Simulation summary

With r²SCAN, we obtain for Y6AuAg5 (space group P2/m) an a of 5.103 Å, a length of lattice vector b of 7.256 Å and a c of 8.080 Å.